BaSn3O4 (space group Cm) | PBE | calculated band gap: 0.77 eV
NiS (space group P63/mmc) | PBEsol | density: 5.088 g/cm³ | mean distance to the nearest neighbour: 2.126 Å | lattice constant a: 3.604 Å | lattice constant c: 15.79 Å | mean distance from the Ni site to its first shell of neighbours: 2.163 Å [lab value: NiS (phase not stated): density = 5.5 g/cm³ (298 K, hexagonal)]
Fe2PdPtNi4 (space group Pmm2) | PET-OMat-S (machine-learned potential) | energy of formation: -0.11 eV per atom
InCu7O4 (space group P2/m) | MACE-MPA-0 (machine-learned potential) | bulk modulus: 67 GPa
ScGaN2 (space group P4/mmm), -0.8% uniaxial strain along [110] | PBE | lattice constant a: 3.106 Å | lattice constant c: 4.455 Å | density: 5.512 g/cm³ | mean distance to the nearest neighbour: 2.185 Å | shortest distance from Sc to its first shell of neighbours: 2.185 Å | longest distance from Sc to its first shell of neighbours: 2.228 Å
ordered Mo0.25W0.75Si2 (space group C2/m) | MACE-MPA-0 (machine-learned potential) | shear modulus (Hill average): 195.1 GPa | Young's modulus (Hill average): 479.6 GPa
AlSb (aluminum antimonide) (space group F-43m) | PET-OMat-S (machine-learned potential) | Vickers hardness (empirical estimate): 4.286 GPa | longitudinal speed of sound in a polycrystal: 4.618 km/s | transverse speed of sound in a polycrystal: 2.636 km/s | elastic Debye temperature: 280.0 K [lab value: microindentation hardness = 400 kgf/mm² (sphalerite, 50 g load), longitudinal speed of sound = 4.85 km/s (298 K), transverse speed of sound = 2.84 km/s, Debye temperature = 292 K]
D022 niobium trialuminide, +2.25% biaxial strain parallel to (001) | PBE | density of states within about 0.2 eV of the Fermi level: 0.138 states/eV per atom
ordered GaTe0.75Se0.25 (space group P3m1), +3% uniaxial deformation along [0001] | PBE+D3 | energy relative to the unstrained cell: 1.916 meV/atom | uniaxial stress, positive in tension: 0.706 GPa
Cr4MnO10 (space group C2/m) | r²SCAN | largest spin moment on one atom: 3.290 μB
AuAlS2 (space group P4/mmm), +0.5% biaxial strain parallel to (010) | LDA | density of states within about 0.4 eV of the Fermi level: 0.329 states/eV per atom
NbMn (space group Cmmm) | LDA | net moment: 0.19 μB per atom
NiCrO4 (space group Cmcm), +1% uniaxial strain along [100] | PBEsol | net moment: 0.33 μB per atom
WSSe (space group R3m) | MACE-MPA-0 (machine-learned potential) (remark: doubtful: it includes the strain energy of another functional's geometry) | energy of formation: -0.65 eV per atom
BaPbZr2O6 (space group Pmm2), -3% biaxial strain parallel to (001) | SevenNet-0 (machine-learned potential) | energy relative to the unstrained cell: 19.12 meV/atom | mean in-plane stress, positive in tension: -6.021 GPa
MnZnO3 (space group R32), +3% (0001) biaxial strain, out-of-plane dimension fixed | PET-OMat-S (machine-learned potential) | energy relative to the unstrained cell: 22.16 meV/atom | mean in-plane stress, positive in tension: 10.79 GPa